We ran hybrid DFT (HSE06) on Pt on Ga's site in Ga3AlP4 in P-43m (an ordered alloy) and found that its d_min(Pt–P), q = -3 is 2.31 angstrom and its magnitude of the Pt displacement from its lattice site for defect charge -3 is 0.01 angstrom. When Pt on In's site in InAlP2 in P-4m2 is calculated with DD-RSH-CAM, the d_min(Pt–P), q = +1 is 2.34 angstrom, the magnitude of the Pt displacement from its lattice site for defect charge +1 is 0.02 angstrom, the d_min(Pt–P), q = 0 is 2.34 angstrom, the magnitude of the Pt displacement from its lattice site for defect charge 0 is 0.04 angstrom, the d_min(Pt–P), q = -1 is 2.38 angstrom and the magnitude of the Pt displacement from its lattice site for defect charge -1 is 0.01 angstrom.